Computed values

r2SCAN gives PtNiCuAl$_3$ (space group P3m1, #156) (+2.4% uniaxial deformation along [1$\bar{1}$00]) a V/N of 13 Å³ per atom.

LAK predicts that Ag$_2$CdSe$_4$ (space group I4$_1$/a, #88) has a DOS near E$_F$ (about ±0.4 eV) of 0.300 states/eV per atom.

RPA@r2SCAN gives sodium indate (NaInO$_2$) (space group R3m, #160) an E$_f$ of -1.9 eV/atom.

PBEsol gives ScTaAl$_4$ (space group F$\bar{4}$3m, #216) a V/N of 16 Å³ per atom.

PBEsol predicts that CoNiCd$_2$ (space group P4/mmm, #123) has a lowest zone-center optical phonon frequency (negative if imaginary) of 108.6 cm⁻¹.

r2SCAN predicts that rock-salt titanium(IV) carbide (+1.5% uniaxial deformation along [110], cell otherwise fixed) (remark: without LO-TO splitting) has a maximum zone-center phonon frequency (no LO-TO splitting) of 509 cm⁻¹.

r2SCAN+rVV10 predicts that Mo2TiWTe8 (space group No. 25) (P = 1.5 GPa) has a cell length a of 3.555 angstrom, a length of lattice vector b of 13.64 angstrom, a lattice constant c of 6.189 angstrom, a ρ of 7.992 g/cc, an average nearest-neighbor distance ⟨d$_{NN}$⟩ of 2.719 angstrom and a shortest W–neighbor distance in the first coordination shell of 2.720 angstrom.

PBEsol gives Cs2VI3F (space group Immm) (+3% uniaxial strain along [010], other dimensions held) a lowest zone-center optical phonon frequency (negative if imaginary) of 25.12 cm⁻¹.